Computed values

With r2SCAN ΔSCF on r2SCAN+rVV10 geometries, we obtain for a Si atom (in C3H9Si; bonded to 3 C, and to O of the surface) of the adsorbed product of the step O-H* + SiMe3(NMe2) → O-SiMe3* + HNMe2 on OH-terminated β-Ga$_2$O$_3$(010) with 5.8 terminal and 5.8 bridging hydroxyls per nm² (adsorbate coverage of 0.73 per nm²) (remark: its lab check passed, but had no case like this; the product may have lower forms) a core-level Si 2p3/2 binding energy (from the vacuum level of the adsorbate-free surface, calibrated to one measured line) of 105.43 eV. With PBEsol ΔSCF on r2SCAN+rVV10 geometries, we obtain for a Si atom (bonded to 3 H and N) of intact adsorbed SiH3(NMe2) on bare Si(100), with buckled dimers (p(2×2)) (coverage 0.85 per nm²) (remark: its lab check passed, but had no case like this; at best metastable, as a reacted form is lower) a core-level Si 2p3/2 binding energy (from the vacuum level of the adsorbate-free surface, calibrated to one measured line) of 106.10 eV and a core-level Si 2p3/2 binding-energy shift (relative to the substrate's own line) of 1.76 eV. With r2SCAN ΔSCF on r2SCAN+rVV10 geometries, we obtain for a surface Si atom (bonded to 4 Ni, and to O of the adsorbate; 0.1 Å above the adsorbate-free surface's top heavy atom) beside reacted NO (split into N (on Ni and Si) and O (on Si)) on bare NiSi(010), in the setting Pnma, whose b is the shortest axis (coverage 0.89 per nm²) (remark: its lab check passed, but had no case like this; the thin slab distorts; the surface is metastable, as it has a lower form; other products may be lower) a core-level Si 2p3/2 binding energy (from the Fermi level, calibrated to one measured line) of 99.80 eV, a core-level Si 2p3/2 binding-energy shift (relative to the substrate's own line) of 0.24 eV, an initial-state part of the Si 2p3/2 shift (relative to the substrate's own line) of 0.18 eV and a final-state (screening) part of the Si 2p3/2 shift (relative to the substrate's own line) of 0.06 eV. With HSE06 ΔSCF on r2SCAN+rVV10 geometries, we obtain for a surface Si atom (bonded to 3 O, and to Si of the adsorbate; 3.3 Å below the adsorbate-free surface's top heavy atom) beside reacted SiCl2 (inserted into a surface Si-O bond) on amorphous SiO$_2$ with a surface OH density of 4.1 nm⁻² (adsorbate coverage of 0.69 per nm²) (remark: its lab check passed, but had no case like this; one small patch, and a learned potential made the glass; the surface is metastable, as it has a lower form; other products may be lower) a core-level Si 2p3/2 binding energy (from the vacuum level of the adsorbate-free surface, calibrated to one measured line) of 108.33 eV and a core-level Si 2p3/2 binding-energy shift (relative to the substrate's own line) of -0.58 eV.